Calculated properties

rutile vanadium(IV) oxide (space group P4₂/mnm), +2.4% (001) biaxial strain
functional: WC
DOS within ~0.2 eV of EF: 0.542 states/eV per atom
electron spin polarization in an energy window around EF: 94.22 %
maximum local spin moment: 1.042 μ_B

Ir₃Pb₂Se₂ (space group R3̄m)
functional: PBE
DOS within ~0.2 eV of EF: 0.316 states/eV per atom

Re₃B (space group Cmcm)
functional: MS2
DOS within ~0.2 eV of EF: 0.563 states/eV per atom

Si₃CGe₂ (space group Imm2), uniaxial strain ∥ [010]: +2%, transverse dimensions constant
functional: GFN1-xTB (tight binding)
DOS within ~0.2 eV of EF: 0.053 states/eV per atom
strain energy per atom: 4.319 meV per atom
uniaxial stress (tension positive): 3.726 GPa

Nb₄C₃ (space group R3̄m)
functional: PBE+D3(BJ)
DOS within ~0.2 eV of EF: 0.388 states/eV per atom

ordered Mg₀.₅Hg₀.₅S (space group P4/mmm)
functional: PBE
DOS within ~0.2 eV of EF: 0.203 states/eV per atom
average electron speed at the Fermi level: 5.368 10⁵ m/s

LaNiIn₂ (space group Cmmm), shear strain of +0.75% between the [001] and [100] directions
functional: LDA
DOS within ~0.2 eV of EF: 0.707 states/eV per atom

CuO (space group P42/mmc), +1.5% biaxial strain in the (100) plane
functional: PBE
DOS within ~0.2 eV of EF: 0.547 states/eV per atom
average electron speed at the Fermi level: 3.029 10⁵ m/s